Computed values

According to r2SCAN + harmonic transition-state theory, regular Hf-O bond near the a-HfO2/a-InGaZnO4 interface (1.5 Å into the amorphous HfO2 from interface 2, total charge 0, reaction: Hf-O + H2 → Hf-H + H-O) (remark: one path at one site in one model; more than one step, with one saddle converged; only H's modes are counted, with one too many at the saddle; no tunnelling; not checked against measurements) has a kinetic isotope effect on the forward rate, hydrogen over deuterium (at 125 °C) of 0.9, a kinetic isotope effect on the forward rate, hydrogen over deuterium (at 400 °C) of 1.0, a kinetic isotope effect on the reverse rate, hydrogen over deuterium (at 125 °C) of 1.6 and a kinetic isotope effect on the reverse rate, hydrogen over deuterium (at 400 °C) of 1.2.

According to r2SCAN + harmonic transition-state theory, a threefold-coordinated Ge atom with one dangling bond and three O neighbours, near the interface between GeO2 and Ge(111) (5.9 Å into the amorphous GeO2 from interface 2, total charge 0, reaction: Ge• + H2 → Ge-H + H) (remark: one path at one site in one model; only H's modes are counted; no tunnelling; not checked against measurements) has a kinetic isotope effect on the forward rate, hydrogen over deuterium (at 125 °C) of 4.1, a kinetic isotope effect on the forward rate, hydrogen over deuterium (at 400 °C) of 2.7, a kinetic isotope effect on the reverse rate, hydrogen over deuterium (at 125 °C) of 1.7 and a kinetic isotope effect on the reverse rate, hydrogen over deuterium (at 400 °C) of 1.6.

At the r2SCAN + harmonic transition-state theory level, a regular Al-O bond near the interface of amorphous HfO2 on amorphous Al2O3 (0.3 Å into the amorphous Al2O3 from interface 2, total charge 0, reaction: Al-O + H2O → Al-OH + H-O) (remark: one path at one site in one model; only H's modes are counted; no tunnelling; not checked against measurements) shows a kinetic isotope effect on the forward rate, hydrogen over deuterium (at 125 °C) of 3.8 and a kinetic isotope effect on the forward rate, hydrogen over deuterium (at 400 °C) of 2.3.

According to r2SCAN + harmonic transition-state theory, near-interfacial V_O in an amorphous SiO2/InGaZnO4 bilayer, both layers amorphous (6.4 Å into the amorphous InGaZnO4 from interface 1, total charge +1, reaction: H in the O vacancy → the vacancy + H on a nearby anion) (remark: one path at one site in one model; only H's modes are counted; no tunnelling; not checked against measurements) has a kinetic isotope effect on the forward rate, hydrogen over deuterium (at 125 °C) of 1.8, a kinetic isotope effect on the forward rate, hydrogen over deuterium (at 400 °C) of 1.6, a kinetic isotope effect on the reverse rate, hydrogen over deuterium (at 125 °C) of 5.3 and a kinetic isotope effect on the reverse rate, hydrogen over deuterium (at 400 °C) of 2.8.

At the r2SCAN + harmonic transition-state theory level, a C dangling bond (backed by three Si) near the interface of SiO2 on the polar faces of 4H-SiC (0.8 Å into the 4H-SiC from interface 2, the C face, (000-1), of 4H-SiC against SiO2, total charge 0, reaction: C-F + H2O → C-OH + HF) (remark: one path at one site in one model; an end point may not be fully relaxed; the reactants have a lower arrangement; only H's modes are counted, with one too many at the saddle; no tunnelling; not checked against measurements) shows a kinetic isotope effect on the forward rate, hydrogen over deuterium (at 125 °C) of 1.1 and a kinetic isotope effect on the forward rate, hydrogen over deuterium (at 400 °C) of 1.1.

At the r2SCAN + harmonic transition-state theory level, an O vacancy near the interface of amorphous Al2O3 on bixbyite In2O3(001) (0.1 Å into the bixbyite In2O3 from interface 2, total charge 0, reaction: the O vacancy + H2 → 2 H on its cations) (remark: one path at one site in one model; may include a change elsewhere in the stack; more than one step, with one saddle converged; only H's modes are counted; no tunnelling; not checked against measurements) shows a kinetic isotope effect on the forward rate, hydrogen over deuterium (at 125 °C) of 4.4, a kinetic isotope effect on the forward rate, hydrogen over deuterium (at 400 °C) of 2.7, a kinetic isotope effect on the reverse rate, hydrogen over deuterium (at 125 °C) of 2.1 and a kinetic isotope effect on the reverse rate, hydrogen over deuterium (at 400 °C) of 1.7.

At the r2SCAN + harmonic transition-state theory level, a Si dangling bond (backed by three Si, a centre of the Pb family) near the interface of SiO2 on Si0.75Ge0.25(110) strained to Si (0.9 Å into the Si0.75Ge0.25 from interface 1, total charge 0, reaction: Si• + HCl → Si-Cl + H) (remark: one path at one site in one model; the released atom ends up bonded, not free; only H's modes are counted; no tunnelling; not checked against measurements) shows a kinetic isotope effect on the forward rate, hydrogen over deuterium (at 125 °C) of 3.6 and a kinetic isotope effect on the forward rate, hydrogen over deuterium (at 400 °C) of 2.2.

At the r2SCAN + harmonic transition-state theory level, defect-free O site near the all-amorphous interface of HfO2 on In2O3 (6.5 Å into the amorphous In2O3 from interface 1, total charge +1, reaction: O-H → H on another O, sought towards the channel's middle) (remark: one path at one site in one model; may include a change elsewhere in the stack; the reactants have a lower arrangement; only H's modes are counted; no tunnelling; not checked against measurements) shows a kinetic isotope effect on the forward rate, hydrogen over deuterium (at 125 °C) of 3.8 and a kinetic isotope effect on the forward rate, hydrogen over deuterium (at 400 °C) of 2.4.

According to r2SCAN + harmonic transition-state theory, an O vacancy near the interface of amorphous SiO2 on β-Ga2O3(010) (0.8 Å into the β-Ga2O3 from interface 1, total charge +1, reaction: H in the O vacancy → the vacancy + H on a nearby anion) (remark: one path at one site in one model; an end point may not be fully relaxed; only H's modes are counted; no tunnelling; not checked against measurements) has a kinetic isotope effect on the forward rate, hydrogen over deuterium (at 125 °C) of 1.8 and a kinetic isotope effect on the forward rate, hydrogen over deuterium (at 400 °C) of 1.6.

According to r2SCAN + harmonic transition-state theory, near-interfacial V_O in an amorphous HfO2/InGa3Zn2O8 bilayer, both layers amorphous (0.2 Å into the amorphous HfO2 from interface 1, total charge +2, reaction: H in the O vacancy + H on a nearby anion → the vacancy + H2) (remark: one path at one site in one model; the reactants have a lower arrangement; only H's modes are counted; no tunnelling; not checked against measurements) has a kinetic isotope effect on the forward rate, hydrogen over deuterium (at 125 °C) of 2.5 and a kinetic isotope effect on the forward rate, hydrogen over deuterium (at 400 °C) of 1.9.

According to r2SCAN + harmonic transition-state theory, near-interfacial V_O in an amorphous Al2O3/In3GaZn2O8 bilayer, both layers amorphous (0.4 Å into the amorphous In3GaZn2O8 from interface 1, total charge +1, reaction: H in the O vacancy → the vacancy + H on a nearby anion) (remark: one path at one site in one model; only H's modes are counted; no tunnelling; not checked against measurements) has a kinetic isotope effect on the forward rate, hydrogen over deuterium (at 125 °C) of 2.0, a kinetic isotope effect on the forward rate, hydrogen over deuterium (at 400 °C) of 1.7, a kinetic isotope effect on the reverse rate, hydrogen over deuterium (at 125 °C) of 5.2 and a kinetic isotope effect on the reverse rate, hydrogen over deuterium (at 400 °C) of 2.8.

At the r2SCAN + harmonic transition-state theory level, silicon dangling bond backed by one germanium, one oxygen and one silicon atom near the interface of HfO2/SiO2 on Si0.5Ge0.5(001) strained to the silicon lattice (0.7 Å into the Si0.5Ge0.5 from interface 1, the upper (001) face of Si0.5Ge0.5 against SiO2, total charge 0, reaction: Si• + H2O → Si-OH + H) (remark: one path at one site in one model; the released atom ends up bonded, not free; only H's modes are counted, with one too many at the saddle; no tunnelling; not checked against measurements) shows a kinetic isotope effect on the forward rate, hydrogen over deuterium (at 125 °C) of 0.9 and a kinetic isotope effect on the forward rate, hydrogen over deuterium (at 400 °C) of 0.9.

According to r2SCAN + harmonic transition-state theory, near-interfacial V_O in an amorphous Al2O3/InGa3Zn2O8 bilayer, both layers amorphous (2.6 Å into the amorphous InGa3Zn2O8 from interface 1, total charge +2, reaction: H in the O vacancy + H on a nearby anion → the vacancy + H2) (remark: one path at one site in one model; may include a change elsewhere in the stack; only H's modes are counted; no tunnelling; not checked against measurements) has a kinetic isotope effect on the forward rate, hydrogen over deuterium (at 125 °C) of 3.6, a kinetic isotope effect on the forward rate, hydrogen over deuterium (at 400 °C) of 2.3, a kinetic isotope effect on the reverse rate, hydrogen over deuterium (at 125 °C) of 2.2 and a kinetic isotope effect on the reverse rate, hydrogen over deuterium (at 400 °C) of 2.0.

According to r2SCAN + harmonic transition-state theory, a near-interfacial N-centered dangling bond (back-bond atoms: 2 Si) in a nitrided-SiO2-on-Si(001) structure (1.9 Å into the amorphous SiO2 from interface 2, total charge 0, reaction: N-H + H′2 → N-H′ + HH′) (remark: one path at one site in one model; only H's modes are counted; no tunnelling; the same calculation in HSE06 missed its lab check) has a kinetic isotope effect on the forward rate, hydrogen over deuterium (at 125 °C) of 2.7, a kinetic isotope effect on the forward rate, hydrogen over deuterium (at 400 °C) of 2.4, a kinetic isotope effect on the reverse rate, hydrogen over deuterium (at 125 °C) of 2.7 and a kinetic isotope effect on the reverse rate, hydrogen over deuterium (at 400 °C) of 2.4.

According to r2SCAN + harmonic transition-state theory, near-interfacial V_O in an amorphous La2O3/SiO2 bilayer, both layers amorphous (0.5 Å into the amorphous La2O3 from interface 1, total charge 0, reaction: the O vacancy + H2 → 2 H on its cations) (remark: one path at one site in one model; only H's modes are counted; no tunnelling; not checked against measurements) has a kinetic isotope effect on the forward rate, hydrogen over deuterium (at 125 °C) of 3.0, a kinetic isotope effect on the forward rate, hydrogen over deuterium (at 400 °C) of 2.3, a kinetic isotope effect on the reverse rate, hydrogen over deuterium (at 125 °C) of 1.8 and a kinetic isotope effect on the reverse rate, hydrogen over deuterium (at 400 °C) of 1.6.

According to r2SCAN + harmonic transition-state theory, defect-free O site near the all-amorphous interface of Al2O3 on InGaZn4O7 (2.6 Å into the amorphous InGaZn4O7 from interface 2, total charge +1, reaction: O-H → H on another O, sought towards the channel's middle) (remark: one path at one site in one model; only H's modes are counted, with one too many at the saddle; no tunnelling; not checked against measurements) has a kinetic isotope effect on the forward rate, hydrogen over deuterium (at 125 °C) of 1.0, a kinetic isotope effect on the forward rate, hydrogen over deuterium (at 400 °C) of 1.1, a kinetic isotope effect on the reverse rate, hydrogen over deuterium (at 125 °C) of 1.0 and a kinetic isotope effect on the reverse rate, hydrogen over deuterium (at 400 °C) of 1.1.

According to r2SCAN + harmonic transition-state theory, Ge dangling bond back-bonded to two Ge and one O near the Al2O3/Ge(001) interface (0.3 Å into the Ge from interface 2, the lower (001) face of Ge against Al2O3, total charge +1, reaction: among the atoms of Ge-H + H in a bond of the channel, a step that breaks Ge-H, Ge-H, Ge-H and O-Al and forms Ge-H, Ge-Ge and O-H) (remark: one path at one site in one model; a more direct path may be much lower; more than one step, with one saddle converged; only H's modes are counted; no tunnelling; not checked against measurements) has a kinetic isotope effect on the forward rate, hydrogen over deuterium (at 125 °C) of 2.1, a kinetic isotope effect on the forward rate, hydrogen over deuterium (at 400 °C) of 1.7, a kinetic isotope effect on the reverse rate, hydrogen over deuterium (at 125 °C) of 5.2 and a kinetic isotope effect on the reverse rate, hydrogen over deuterium (at 400 °C) of 2.6.

According to r2SCAN + harmonic transition-state theory, a regular O atom near the interface of amorphous HfO2 on amorphous InGaZn4O7 (1.8 Å into the amorphous InGaZn4O7 from interface 1, total charge +1, reaction: O-H → H on another O, sought towards the channel's middle) (remark: one path at one site in one model; only H's modes are counted; no tunnelling; not checked against measurements) has a kinetic isotope effect on the forward rate, hydrogen over deuterium (at 125 °C) of 3.8 and a kinetic isotope effect on the forward rate, hydrogen over deuterium (at 400 °C) of 2.4.

At the r2SCAN + harmonic transition-state theory level, regular Zn-O bond near the a-HfO2/a-In3GaZn2O8 interface (0.4 Å into the amorphous HfO2 from interface 2, total charge 0, reaction: Zn-O + H2 → Zn-H + H-O) (remark: one path at one site in one model; the bonds that change differ from those named; only H's modes are counted; no tunnelling; not checked against measurements) shows a kinetic isotope effect on the forward rate, hydrogen over deuterium (at 125 °C) of 2.6, a kinetic isotope effect on the forward rate, hydrogen over deuterium (at 400 °C) of 2.2, a kinetic isotope effect on the reverse rate, hydrogen over deuterium (at 125 °C) of 3.5 and a kinetic isotope effect on the reverse rate, hydrogen over deuterium (at 400 °C) of 2.3.

According to r2SCAN + harmonic transition-state theory, a regular Hf-O bond near the interface of orthorhombic Hf0.5Zr0.5O2(100) on amorphous SiO2 (0.2 Å into the orthorhombic Hf0.5Zr0.5O2 from interface 1, total charge 0, reaction: among the atoms of Hf-O + H2O, a step that breaks Hf-O, O-Si and O-H and forms O-H) (remark: one path at one site in one model; a more direct path may be much lower; only H's modes are counted; no tunnelling; not checked against measurements) has a kinetic isotope effect on the forward rate, hydrogen over deuterium (at 125 °C) of 3.8, a kinetic isotope effect on the forward rate, hydrogen over deuterium (at 400 °C) of 2.4, a kinetic isotope effect on the reverse rate, hydrogen over deuterium (at 125 °C) of 3.5 and a kinetic isotope effect on the reverse rate, hydrogen over deuterium (at 400 °C) of 2.2.

According to r2SCAN + harmonic transition-state theory, an As dangling bond (backed by two Ga) near the interface of Al2O3 on As-terminated GaAs(001) (0.7 Å into the GaAs from interface 1, the upper As-terminated (001) face of GaAs against Al2O3, total charge 0, reaction: among the atoms of As• + HF, a step that breaks As-As, O-Al and F-H and forms As-H, As-As and Al-F) (remark: one path at one site in one model; a more direct path may be much lower; may include a change elsewhere in the stack; the start was held apart, and is no minimum; only H's modes are counted; no tunnelling; not checked against measurements) has a kinetic isotope effect on the forward rate, hydrogen over deuterium (at 125 °C) of 1.2 and a kinetic isotope effect on the forward rate, hydrogen over deuterium (at 400 °C) of 1.2.